DFT results

When a substitutional Hg impurity at the In site (Hg_In) in monoclinic InGa2Sb3 (C2) (1 in 6) is calculated with PET-OMat-S (machine-learned potential) (remark: doubtful), the substitution energy is 0.3 eV.
We ran GGA-PBEsol on B substituting for C in MgZr3C2 (P63/mmc) (1 in 12) and found that its substitution energy is 1.1 eV.
We ran BEEF-vdW on a substitutional vanadium impurity at the Se site in beta-indium monoselenide (1 in 16) (remark: doubtful) and found that its substitution energy is 4.0 eV.
We ran HSE06 hybrid DFT on a substitutional S impurity at the O site (S_O) in anti-Ruddlesden–Popper Ca4Bi2O (1 in 5) (remark: doubtful: it includes the strain energy of another functional's geometry) and found that its substitution energy is 2.0 eV.
When a substitutional Li impurity at the Au site (Li_Au) in orthorhombic Ta2AuAl (Immm) (1 in 9) is calculated with HSE06 hybrid DFT (remark: doubtful: it includes the strain energy of another functional's geometry), the substitution energy is 1.8 eV.
We ran PET-OMat-S (machine-learned potential) on a substitutional Co impurity at the Fe site (Co_Fe) (12-fold site) in tetragonal Fe5GaP (P4/mmm) (1 in 20) and found that its substitution energy is 0.1 eV.
When Ge substituting for Si in Zr2Si2TeSe (P4mm) (1 in 8) is calculated with r2SCAN meta-GGA, the substitution energy is 0.1 eV.
We ran r2SCAN+rVV10+SOC on Zn substituting for Al (next to 6 Al and 8 Ru) in Ru3CuAl4 (Pmmm) (1 in 16) (remark: doubtful: it includes the strain energy of another functional's geometry) and found that its substitution energy is 1.7 eV.
When a substitutional Hf impurity at the Ti site (Hf_Ti) in tetragonal Ti2TaCo3 (P4/mmm) (1 in 8) is calculated with HSE06 hybrid DFT (remark: doubtful: it includes the strain energy of another functional's geometry), the substitution energy is -8.1 eV.
We ran SevenNet-0 (machine-learned potential) on a substitutional Zn impurity at the Pd site (Zn_Pd) (next to 1 In, 6 Pd and 7 Ti) in trigonal Ti2Pd3In (P-3m1) (1 in 18) and found that its substitution energy is 0.4 eV.
When a substitutional Sb impurity at the Si site (Sb_Si) in hexagonal pentatitanium trisilicide (1 in 18) is calculated with r2SCAN meta-GGA, the substitution energy is 0.9 eV.
When a substitutional Te impurity at the As site (Te_As) (site 6 of 8) in trigonal ordered Ga0.75Al0.25As (P3m1) (1 in 24) is calculated with BEEF-vdW (remark: doubtful: it includes the strain energy of another functional's geometry), the substitution energy is 0.8 eV.
When a substitutional In impurity at the Ir site (In_Ir) (site 2 of 2) in tetragonal Zr2CrIr2CuAl2 (P-4m2) (1 in 8) is calculated with GGA-PBEsol, the substitution energy is 2.7 eV.
When a substitutional Al impurity at the Sn site (Al_Sn) (site 1 of 3) in orthorhombic Sr2Cu3ZnSn4 (C222) (1 in 12) is calculated with HSE06 hybrid DFT, the substitution energy is 0.2 eV.
We ran OFR2 on a substitutional Cl impurity at the Se site (Cl_Se) (6-fold site) in triclinic Sb2SeTe2 (P-1) (1 in 6) (remark: doubtful: it includes the strain energy of another functional's geometry) and found that its substitution energy is -0.1 eV.
We ran GGA-PBEsol on Al substituting for Ge (site 1 of 2) in Ba4Ge2O (P21/m) (1 in 8) and found that its substitution energy is 1.1 eV.